First-principles data

Compound  Case  Theory  Remark  Stable charge with the Fermi level at the VBM of amorphous InGaZn4O7 [e]  Stable charge with the Fermi level at the CBM of amorphous InGaZn4O7 [e]
Al_Hf near the a-HfO2/a-InGaZn4O7 interface  1.0 Å into the amorphous HfO2 from interface 1, at a site bonded to 5 O  TASK  one site in one model; shallow levels aren't counted  1  -1